Calculated properties

When Cu3Ge in I4/mmm is calculated with mBEEF, the N(E) within ~0.2 eV of EF is 0.253 states/eV per atom and the average Fermi velocity is 8.822 10⁵ m/s.

When Fe-site Mo (MoFe) (next to 8 Co and 4 Ni) in tetragonal Fe2Co3Ni3 in P-4m2 (1 in 8) is calculated with DFT (PBEsol), the substitution energy E_sub is 0.2 eV.

We ran optPBE-vdW on a neutral Ca-on-Au antisite in CaMg2Au2 in P4/mmm (30-atom cell) and found that its N(E) within ~0.4 eV of EF is 0.501 states/eV per atom.

When As substituting for O (2-fold site) in CoVO4 in Cmcm (1 in 24) is calculated with hybrid DFT (HSE06), the calculated largest gap near EF is 2.369 eV, the calculated E_gap (HOMO-LUMO) is 2.369 eV, the total spin moment ms of the cell is 9 μ_B and the maximum site-projected spin moment is 2.604 μ_B.

We ran hybrid DFT (HSE06) on a neutral Se-on-S antisite (next to 4 Cd) in Cd3Zn3S2Se4 in P3m1 (48-atom cell) and found that its mean radial displacement of the defect's first coordination shell (positive outward) is 0.079 angstrom and its maximum host-atom displacement is 0.133 angstrom.

We ran hybrid DFT (HSE06) on Sb substituting for Ge (site 2 of 3) in Sn3Ge5 in Fmm2 (1 in 20) and found that its substitution energy E_sub is 0.4 eV.

We ran DFT (r2SCAN) on Sc-site Y (YSc) in tetragonal Sc2PtPd in P4/mmm (1 in 16) and found that its lattice parameter along the a axis is 4.649 angstrom, its lattice parameter c is 3.329 angstrom, its mean distance between the dopant and its 8 nearest neighbours is 2.946 angstrom and its per-atom volume change ΔV/V0 is 1.266 %.

When the (010) surface of CaAu2Zn5 in Immm (11.1 Å film) is calculated with hybrid DFT (HSE06), the work function Φ is 3.8 eV.

We ran HSE03 on the (10-11) facet of rhombohedral Ta5Nb2Co6 in R-3m (12.6 Å film) and found that its N(E) within ~0.2 eV of EF is 0.855 states/eV per atom.

We ran hybrid DFT (HSE06) on hexagonal Nb2V3Rh in P63/mmc and found that its elastic modulus C33 is 394.3 GPa, its elastic modulus C44 is 79.06 GPa and its Poisson's ratio (Voigt–Reuss–Hill average) is 0.332.

We ran DFT (PBEsol) on Hg-site Ga (GaHg) in tetragonal AgHg2AlSe4 in I-42m (1 in 8) and found that its substitution energy E_sub is -0.2 eV.

When the (110) surface of Mg4La2AuAg in Amm2 (6.0 Å film) is calculated with TM, the work function Φ is 3.5 eV.

We ran r²SCAN+rVV10 on O substituting for B (site 1 of 3) in YB4 in P4/mbm (1 in 32) and found that its N(E) within ~0.4 eV of EF is 0.144 states/eV per atom.

We ran DFT (r2SCAN) on CrCu8 in I4/mmm and found that its volume per atom is 12 Å³ per atom.

When the (010) facet of orthorhombic Sc2Ga3AlN6 in Cmmm (12.8 Å film) is calculated with TM, the calculated minimum vertical band gap is 0.561 eV.

We ran r²SCAN+SOC on the (101) facet of tetragonal Ca3W2N6 in I4/mmm (11.4 Å film) and found that its calculated band-gap energy is 0.8 eV.

We ran BEEF-vdW on a neutral vacancy on the O sublattice (VO) (site 5 of 10) in monoclinic HfWO5 in Pm (28-atom cell, from the pure elements) (remark: doubtful: it includes the strain energy of another functional's geometry) and found that its formation energy E_f is 3.8 eV.

When orthorhombic In3Al2As4Sb in Imm2 is calculated with HSEsol+SOC, the calculated minimum vertical band gap is 0.700 eV.

When a sheet of InSiTeS2 is calculated with HSEsol, the E_vac − E_CBM is 4.2 eV.

We ran PET-OMAD-S (machine-learned potential) on Ta-site Hf (HfTa) in tetragonal TaNbW2 in P4/mmm (1 in 8) and found that its substitution energy E_sub is 0.6 eV.

We ran DFT (r2SCAN) on triclinic Ca3Bi3As2PSeS2 in P1 and found that its transverse elastic wave velocity in the polycrystal is 2.434 km s⁻¹ and its θD from elastic constants is 271.2 K.

When a neutral vacancy on the Se sublattice (VSe) (site 1 of 5) in trigonal Ta2Mo2S3Se5 in P3m1 (48-atom cell) is calculated with TM, the N(E) within ~0.4 eV of EF is 0.422 states/eV per atom.

We ran DFT (r2SCAN) on a neutral Hf-on-Ni antisite in Hf2RhNiCu2Al2 in P-4m2 (32-atom cell, from the pure elements) and found that its formation energy E_f is 3.6 eV.

We ran DFT (PBEsol) on the (010) surface of LiFeAl2O6 in C2/m (16.8 Å film) (remark: not the ground state) and found that its IP is 6.2 eV.

When hexagonal Co5Ge3 in P63/mcm is calculated with DFT (r2SCAN), the volume per atom is 12 Å³ per atom.

When the (110) surface of IrRh3 in Pmmm (6.6 Å film) is calculated with SevenNet-0 (machine-learned potential), the surface energy σ is 1.9 J m⁻².

We ran PET-OMat-S+D3(BJ) (machine-learned potential) on trigonal Ga2TeSe in P3m1 and found that its bulk modulus K is 29 GPa.

When triclinic BiTe2Br4 in P-1 is calculated with DFT (LDA), the calculated minimum vertical band gap is 1.149 eV.

We ran BEEF-vdW on LaPdBi2 in C2/m and found that its N(E) within ~0.4 eV of EF is 0.583 states/eV per atom.

We ran DFT (PBEsol) on a neutral C vacancy (site 5 of 6) in Nb3WV2C6 in Pm (24-atom cell, from the pure elements) and found that its formation energy E_f is -0.3 eV.

When the (11-20) surface of KTaO3 in R-3 (10.9 Å film) is calculated with MACE-MPA-0 (machine-learned potential), the surface energy σ is 0.4 J m⁻².

When NaCu3ZrTe2S2 in Cmm2 is calculated with DFT (r2SCAN), the bulk modulus K is 41 GPa.